DFT results

bixbyite scandium(III) oxide, F substitutional on O by HSE (remark: shallow levels aren't counted) => highest stable charge 1 e, lowest stable charge -1 e
α-quartz germanium oxide (P3_121, no. 152), Al substitutional on Ge by HSE => transition level above valence band (+1/0) 0.51 eV, transition level below conduction band (+1/0) 4.95 eV, transition level above valence band (0/-1) 1.45 eV, transition level below conduction band (0/-1) 4.02 eV